Simulation summary

We ran DFT (r2SCAN) on SrTiO₃ in the cubic Pm-3m structure with 12.5% of the Sr atoms replaced by Y (2.1×10²¹ cm⁻³) (neutral dopants in a periodic supercell, undoped r2SCAN lattice parameters) (remark: not checked against measurements; forms that distort the whole host were lower) and found that its mean linear lattice strain if the cell were freed is -0.167 %, its linear lattice strain per dopant density is -0.80 Å³ and its calculated change in the band gap from the dopants' lattice strain alone is 0.011 eV. When BAs (space group F-43m) doped with 5.7×10²⁰ cm⁻³ Cd occupying 1.56% of the B sublattice (neutral dopants in a periodic supercell, undoped r2SCAN lattice parameters) is calculated with DFT (r2SCAN) (remark: not checked against measurements), the mean linear lattice strain if the cell were freed is 0.427 %, the linear lattice strain per dopant density is 7.48 Å³ and the calculated change in the band gap from the dopants' lattice strain alone is 0.013 eV.